First-principles data

We ran r2SCAN+rVV10 on the short-circuited IrO$_{2}$(100)/Pca2_1-Hf$_{0.5}$Zr$_{0.5}$O$_{2}$(001)/IrO$_{2}$(100) heterostructure with each electrode terminated by its O plane (8 cation planes thick, ordered alloy, rutile IrO2 strained to fit the film, abrupt single-domain model, polarization counted from cubic fluorite, with 1 O added for each outermost cation at its top interface, polarized toward the top interface, at the interface that the polarization points toward) (remark: not checked against measurements; the film reconstructed here) and found that its interfacial Zr–O contact density (Zr in the film, O in the electrode) is 1.3 per nm², its shortest Zr(film)–O(electrode) distance is 2.25 angstrom, its average Zr–O contact length (Zr in the film, O in the electrode) is 2.25 angstrom, its interfacial Zr–Ir contact density (Zr in the film, Ir in the electrode) is 6.3 per nm², its shortest Zr(film)–Ir(electrode) distance is 3.24 angstrom and its average Zr–Ir contact length (Zr in the film, Ir in the electrode) is 3.54 angstrom.